First-principles data

crystal	space group	case	functional	remark	result
PdCoO3	#148	neutral antisite Co on the Pd sublattice, 40 atoms/cell	r2SCAN+rVV10	-	near-EF spin polarization 54.99 %; maximum spin magnetic moment on a single atom 2.534 μ_B
In12Au11CuCo6	#157	-	HSE06 hybrid DFT	doubtful: the run may have ended in a false, metastable or unconverged electronic or spin state	near-EF spin polarization -17.23 %
FeMo4Nb5	#123	(110) facet, 9.0 Å thick film	DFT (PBEsol)	-	near-EF spin polarization 3.59 %; maximum spin magnetic moment on a single atom 1.222 μ_B
TbTl3	Pm-3m	(111) surface, 5.4 Å film	r2SCAN meta-GGA	not the ground state	near-EF spin polarization -49.16 %; maximum spin magnetic moment on a single atom 5.821 μ_B
CoPt2Ni	P4/mmm	(110) surface, 3.8 Å film	r2SCAN meta-GGA	-	near-EF spin polarization -63.52 %; maximum spin magnetic moment on a single atom 2.272 μ_B
CrB2	#194	neutral B-site vacancy (site 3 of 3), 48 atoms/cell	MS0	doubtful	near-EF spin polarization -4.60 %; maximum spin magnetic moment on a single atom 1.879 μ_B
CuAu-type PtNi	-	Cd dopant on a Pt site, 6.25% Cd doping	vdW-DF-cx	doubtful	near-EF spin polarization -30.92 %; total magnetic moment per cell 13.68 μ_B; maximum spin magnetic moment on a single atom 0.622 μ_B
VYOSe2	#12	-	r2SCAN meta-GGA	-	near-EF spin polarization 90.21 %; maximum spin magnetic moment on a single atom 1.944 μ_B
Pt2Co	#141	(001) facet, 17.2 Å thick film	r2SCAN meta-GGA	doubtful	near-EF spin polarization -44.78 %
Cu3Ca2	-	film with its surfaces parallel to the (10-10) planes, t ≈ 11 Å, outermost Ca atoms replaced with Eu	HISS	-	near-EF spin polarization -9.03 %; maximum spin magnetic moment on a single atom 6.999 μ_B
Ni2PdSc	#123	Ag dopant on a Pd site, 1 out of 8	r2SCAN meta-GGA	doubtful: the average over energy may be far from the value at the Fermi level itself, and can even change the other way	near-EF spin polarization -53.30 %
Fe2Y3B2N3	#139	(100) facet, 3.4 Å thick film	vdW-DF2	doubtful	near-EF spin polarization -19.78 %